Calculated properties

Formula & Space group & System & Functional & γ_surf [J/m2] \\
\hline
CNTi₃ & R3m & (011̄8) surface plane & DFT (PBEsol) & 2.06 \\
As₂BrK₂Zn₂ & I4/mmm & (103) surface plane & DFT (r2SCAN) & 0.40 \\